CsPrCuTe$_{3}$ [Cmcm, orthorhombic], (0 1 1) facet
functional: r2SCAN+rVV10
surface energy: 0.37 J/m2

Mn2Co4InSn [R-3m], (11-20) surface
functional: r²SCAN
surface energy: 1.66 J/m2